Simulation summary

Calculations on TaWN2 [Pmm2, #25] (+2% biaxial strain in the (010) plane) with DFT-PBE yield an a-axis lattice constant of 2.951 Å, a length of lattice vector b of 2.886 Å, a unit cell dimension c of 5.142 Å, a mass density of 14.89 g/cm3, a nearest-neighbor distance averaged over all atoms of 2.233 Å and a shortest bond length from Ta to its first coordination sphere of 2.238 Å.
With DFT-PBEsol, we obtain for ordered Li3Cd0.5Zn0.5 [R-3m, #166] (-2.4% biaxial strain in the (0001) plane) an a-axis lattice constant of 4.448 Å, a unit cell dimension c of 22.66 Å, a mass density of 2.816 g/cm3, a nearest-neighbor distance averaged over all atoms of 2.711 Å, a shortest bond length from Li to its first coordination sphere of 2.696 Å and a longest Li bond length in the first coordination shell of 3.208 Å.
Calculations on LiCu2NiF7 [C2/c, #15] with PBE+U yield an a-axis lattice constant of 11.65 Å, a length of lattice vector b of 7.550 Å, a unit cell dimension c of 7.034 Å and a conventional unit cell angle β of 119.0 deg.
With DFT-PBEsol, we obtain for TaNbO5 [Pm, #6] (+2% uniaxial strain along [001]) an a-axis lattice constant of 3.830 Å, a length of lattice vector b of 3.850 Å, a unit cell dimension c of 6.912 Å, a mass density of 6.086 g/cm3, a nearest-neighbor distance averaged over all atoms of 1.919 Å and a shortest bond length from O to its first coordination sphere of 1.873 Å.
With DFT (r2SCAN), we obtain for ordered Hg0.5Mg0.5Se [P63mc, #186] an a-axis lattice constant of 4.297 Å, a unit cell dimension c of 13.96 Å, a mass density of 5.694 g/cm3 and a nearest-neighbor distance averaged over all atoms of 2.606 Å.
Calculations on niobium(V) chloride [P21/c, #14] with PBE+D3(BJ) (remark: doubtful) yield an a-axis lattice constant of 6.666 Å, a length of lattice vector b of 12.00 Å and a unit cell dimension c of 10.06 Å.
With DFT-PBE, we obtain for cubic lanthanum aluminium oxide [Pm-3m, #221] an a-axis lattice constant of 3.819 Å, a mass density of 6.374 g/cm3, a nearest-neighbor distance averaged over all atoms of 2.068 Å, a shortest bond length from La to its first coordination sphere of 2.701 Å and a longest La bond length in the first coordination shell of 2.701 Å. Measurements on it find a = 3.792 Å (cubic, cubic cell). Measurements on LaAlO3 (rhombohedral perovskite, R-3c) find a density of 6.51 g/cm³.
Calculations on GeSb2Se2Te2 [I-4m2] (at 2 GPa) with DFT (r2SCAN) yield an a-axis lattice constant of 5.865 Å, a unit cell dimension c of 11.17 Å, a mass density of 6.307 g/cm3, a nearest-neighbor distance averaged over all atoms of 2.844 Å, a shortest bond length from Se to its first coordination sphere of 2.753 Å and a longest Se bond length in the first coordination shell of 2.933 Å.
With DFT (LDA), we obtain for ordered Hf0.25Zr0.75Se2 [P-4m2, #115] (at 2 GPa) an a-axis lattice constant of 4.520 Å, a unit cell dimension c of 13.02 Å, a mass density of 6.766 g/cm3, a nearest-neighbor distance averaged over all atoms of 2.636 Å, a shortest bond length from Hf to its first coordination sphere of 2.628 Å and a longest Hf bond length in the first coordination shell of 2.946 Å.
With r2SCAN+D3(BJ), we obtain for ordered In0.5Ga0.5S [P3m1, #156] an a-axis lattice constant of 3.712 Å, a unit cell dimension c of 15.94 Å, a mass density of 4.340 g/cm3 and a nearest-neighbor distance averaged over all atoms of 2.428 Å.
With DFT-PBEsol, we obtain for BaBiO2Br [I4mm] (+2% uniaxial strain along [110]) an a-axis lattice constant of 4.095 Å, a unit cell dimension c of 13.42 Å, a mass density of 6.766 g/cm3, a nearest-neighbor distance averaged over all atoms of 2.549 Å, a shortest bond length from Bi to its first coordination sphere of 2.251 Å and a longest Bi bond length in the first coordination shell of 2.251 Å.
Calculations on ordered WSe1.25Te0.75 [Cm, #8] with PBE+D3(BJ) yield an a-axis lattice constant of 27.04 Å, a length of lattice vector b of 3.360 Å, a unit cell dimension c of 5.814 Å, a mass density of 9.741 g/cm3, a nearest-neighbor distance averaged over all atoms of 2.585 Å and a conventional unit cell angle β of 102.4 deg.
With PBE+D3(BJ), we obtain for ordered MoS0.75Se1.25 [P3m1, #156] an a-axis lattice constant of 3.228 Å, a unit cell dimension c of 24.97 Å, a mass density of 6.447 g/cm3, a nearest-neighbor distance averaged over all atoms of 2.465 Å, a shortest bond length from Mo to its first coordination sphere of 2.408 Å and a longest Mo bond length in the first coordination shell of 2.527 Å.
With DFT-PBE, we obtain for MnVN2 [R-3m] an a-axis lattice constant of 2.893 Å, a unit cell dimension c of 14.45 Å, a mass density of 6.368 g/cm3 and a nearest-neighbor distance averaged over all atoms of 2.056 Å.
With DFT-PBE, we obtain for ordered Zr0.4Ti0.6N [R-3m, #166] (+0.5% biaxial strain in the (0001) plane) an a-axis lattice constant of 3.130 Å, a unit cell dimension c of 37.82 Å, a mass density of 6.152 g/cm3, a nearest-neighbor distance averaged over all atoms of 2.184 Å, a shortest bond length from Ti to its first coordination sphere of 2.159 Å and a longest Ti bond length in the first coordination shell of 2.172 Å.
With DFT (r2SCAN), we obtain for ordered Cd0.5Hg0.5Se [R3m, #160] (-2% biaxial strain in the (0001) plane) an a-axis lattice constant of 4.277 Å, a unit cell dimension c of 21.71 Å, a mass density of 6.822 g/cm3, a nearest-neighbor distance averaged over all atoms of 2.648 Å, a shortest bond length from Se to its first coordination sphere of 2.640 Å and a longest Se bond length in the first coordination shell of 2.662 Å.